At the r2SCAN shifted to the HSE06 gap+SOC level, TlK2CsI4 (P2/m) shows a refractive index at long wavelengths of 1.87, an electronic permittivity of 3.51, a refractive index at 589 nm of 1.95, a birefringence at long wavelengths of 0.023, a birefringence at 589 nm of 0.030 and a Abbe number of 16.

At the r2SCAN+rVV10 shifted to the HSE06 gap level, HgCaSrP2 (Cmc21) shows a refractive index at long wavelengths of 3.10, an electronic permittivity of 9.59, a refractive index at 589 nm of 3.76, a birefringence at long wavelengths of 0.077, a birefringence at 589 nm of 0.384 and an onset of direct absorption at 1 per μm of 1.44 eV.

At the r2SCAN shifted to the HSE06 gap level, ZnBe2Te3 (Cc) shows a refractive index at long wavelengths of 2.65, an electronic permittivity of 7.04, a refractive index at 589 nm of 2.83, a birefringence at long wavelengths of 0.017, a birefringence at 589 nm of 0.022 and a Abbe number of 12.

According to r2SCAN+rVV10 shifted to the HSE06 gap, C4H5CdN3O6 (P21/c) has a refractive index at long wavelengths of 1.67, an electronic permittivity of 2.80, a refractive index at 589 nm of 1.70, a birefringence at long wavelengths of 0.227, a birefringence at 589 nm of 0.244 and a Abbe number of 38.